c-boron nitride, P in an interstitial position / DD-RSH-CAM (remark: a lower state may be missing; a further charge may be stable; this method missed its lab check) / q_min (lowest stable charge state) -1 e